## SrNiSn (space group C2/m)
DFT-r2SCAN results
bulk modulus K: 41 GPa